DFT results

With rev-vdW-DF2, we obtain for the reaction Mo((CH3)3CN)2(N(CH3)2)2* → Mo((CH3)3CN)2(CH3NCH2)(N(CH3)2)* + H* on Mo(110) precovered with 4.6 CO per nm² (1.75 nm² cell) a TS C···H distance (bond cleavage) of 1.62 Å, a ν‡ (magnitude of the imaginary frequency, fixed slab) of 905 cm^-1, a net Bader charge on the adsorbate in the activated complex of -1.44 e and an E_ZPE(TS) − E_ZPE(IS) of -0.16 eV. Calculations on (Sr, Hf) co-substituted perovskite BaTiO3 (4 Sr on Ba sites and 4 Hf on Ti sites per 8 formula units) (SQS, no configurational averaging, zero stress, space group: P1, pseudocubic axes: a ≤ b ≤ c) with r2SCAN+rVV10 (remark: this method missed its lab check; the cell is polar, so this may be a frozen ferroelectric's response) yield a soft-mode frequency along the a axis of 163 cm^-1, a polar soft-mode frequency ω_SM along b of 73 cm^-1, a soft-mode frequency (E ∥ c) of 178 cm^-1, a soft-mode share of the a-axis lattice permittivity of 0.10, a ratio of the soft-mode dielectric strength to the ionic permittivity along b of 0.16 and a soft-mode share of the c-axis lattice permittivity of 0.10.